Computed values

Formula & Symmetry & System & Theory & Remark & Top optical phonon [cm⁻¹] \\
\hline
MgCd4O5 & I4/m & +2% biaxial strain in the (100) plane, other dimensions held & HSE06 hybrid DFT & without LO-TO splitting & 431 \\